{"formula": "Ag2ClF2", "sg": "Fddd, No. 70", "case": "(001)-oriented surface, 4.7 Å thick film", "xc": "r²SCAN", "workfunction [eV]": 6.62}
{"formula": "SnSb3Te6", "case": "substitutional Se impurity at the Te site (site 3 of 6) in a sheet, 1 out of 12", "xc": "GGA-PBEsol", "workfunction [eV]": 4.81}
{"formula": "Al5Ni4Ta", "sg": "P4/mmm, No. 123", "case": "(110)-oriented surface, 8.0 Å thick film", "xc": "r2SCAN+rVV10", "workfunction [eV]": 4.71}
{"formula": "AlInLa", "sg": "P-6m2, No. 187", "case": "(11-20)-oriented surface, 11.9 Å thick film", "xc": "GGA-PBEsol", "workfunction [eV]": 3.88}
{"formula": "MoTi5C6", "sg": "C2/m, No. 12", "case": "(010)-oriented surface, 13.7 Å thick film", "xc": "MS-B86bl", "workfunction [eV]": 3.22}
{"formula": "ZrCuSn", "sg": "Pnma", "case": "(010) surface, 6.5 Å film", "xc": "GGA-PBEsol", "workfunction [eV]": 4.27}
{"formula": "Y6Rh5Pd", "sg": "Cmmm", "case": "(010) surface, 21.5 Å film", "xc": "GGA-PBEsol", "workfunction [eV]": 3.55}
{"formula": "metallic silver", "case": "(311)-oriented surface, 12.2 Å thick film", "xc": "HSE", "workfunction [eV]": 4.09, "experiment": "Ag (Fm-3m): work function 4.52 eV"}
{"formula": "MoPt3", "sg": "Pmmm", "case": "(110) surface, 6.8 Å film", "xc": "r²SCAN", "workfunction [eV]": 5.38}
{"formula": "PtPdCaGe2", "sg": "I-4m2, No. 119", "case": "(100)-oriented surface, 8.6 Å thick film", "xc": "r²SCAN", "workfunction [eV]": 4.01}
{"formula": "NiCoFe3", "sg": "P4mm, No. 99", "case": "(110)-oriented surface, 6.9 Å thick film", "xc": "HSE", "workfunction [eV]": 4.33}
{"formula": "Ti5Te", "sg": "Cmmm", "case": "(100) surface, 6.0 Å film", "xc": "MVS", "workfunction [eV]": 3.81}
{"formula": "In4RhIr3", "sg": "I4/mmm, No. 139", "case": "(100)-oriented surface, 4.6 Å thick film", "xc": "GGA-PBEsol", "workfunction [eV]": 4.66}
{"formula": "TcAg2Br6", "case": "free-standing 2D crystal", "xc": "HSE", "remark": "doubtful: the cells may differ in a second way, such as a distortion that only some of them made, so their differences needn't come from the stated change", "workfunction [eV]": 6.56}
{"formula": "Cr2Te2BrI", "case": "substitutional Pb impurity at the Cr site (next to 2 Br and 4 Te) in a sheet, 1 out of 12", "xc": "r²SCAN", "remark": "doubtful", "workfunction [eV]": 5.78}
{"formula": "CoFe6", "case": "(11-20)-oriented slab, slab thickness ca. 10 Å, Miller indices {321} in the underlying cubic lattice, Mn substitution at the outermost Fe positions", "xc": "GGA-PBEsol", "workfunction [eV]": 4.39}
{"formula": "ScCo2BSi", "sg": "I4mm", "case": "(100) surface, 5.4 Å film", "xc": "GGA-PBEsol", "workfunction [eV]": 4.41}
{"formula": "InAuPd4", "sg": "C2/m, No. 12", "case": "(100)-oriented surface, 8.4 Å thick film", "xc": "r²SCAN", "workfunction [eV]": 4.60}
{"formula": "Al3PdSr", "case": "(100)-oriented slab, around 13 angstroms thick, outermost aluminum swapped out for tin", "xc": "GGA-PBEsol", "workfunction [eV]": 3.91}
{"formula": "SrMgZn", "sg": "P4/nmm", "case": "(101) surface, 7.9 Å film", "xc": "GGA-PBEsol", "workfunction [eV]": 3.41}
{"formula": "In2PdSc", "sg": "Cmcm, No. 63", "case": "(001)-oriented surface, 10.9 Å thick film", "xc": "GGA-PBEsol", "remark": "doubtful: the differences between the cells may be largely numerical noise or rounding", "workfunction [eV]": 4.03}
{"formula": "Sc3PTe", "sg": "P21/m, No. 11", "case": "(010)-oriented surface, 7.8 Å thick film", "xc": "LDA", "workfunction [eV]": 3.63}
{"formula": "AlCr", "sg": "P4/nmm, No. 129", "case": "(001)-oriented surface, 11.6 Å thick film", "xc": "r²SCAN", "workfunction [eV]": 3.35}
{"formula": "PtTe5", "sg": "P2/m", "case": "(100) surface, 20.4 Å film", "xc": "vdW-DF3-opt2", "workfunction [eV]": 5.04}
{"formula": "TaTi", "sg": "P4/nmm, No. 129", "case": "(100)-oriented surface, 8.2 Å thick film", "xc": "r2SCAN+SOC", "workfunction [eV]": 3.52}
{"formula": "TaSn2", "sg": "P6222", "case": "(11-20) surface, 6.2 Å film", "xc": "GGA-PBEsol", "workfunction [eV]": 4.23}
{"formula": "Nb3As2P", "sg": "Imm2, No. 44", "case": "(010)-oriented surface, 15.2 Å thick film", "xc": "r²SCAN", "workfunction [eV]": 4.68}
{"formula": "InAuZr", "sg": "P63mc, No. 186", "case": "(11-20)-oriented surface, 6.9 Å thick film", "xc": "GGA-PBEsol", "workfunction [eV]": 4.53}
{"formula": "SnInSb", "sg": "P63mc, No. 186", "case": "(11-20)-oriented surface, 4.2 Å thick film", "xc": "HSE", "workfunction [eV]": 4.28}
{"formula": "Y3Cu4Zn2", "sg": "C2/m", "case": "(110) surface, 11.6 Å film", "xc": "GGA-PBEsol", "workfunction [eV]": 3.60}
{"formula": "PtNiO2", "sg": "R-3m", "case": "(11-20) surface, 7.1 Å film", "xc": "GGA-PBEsol", "remark": "not the ground state", "workfunction [eV]": 4.78}
{"formula": "Ca3Pd2", "sg": "P4/mbm", "case": "(100) surface, 15.4 Å film", "xc": "vdW-DF-C09", "workfunction [eV]": 2.15}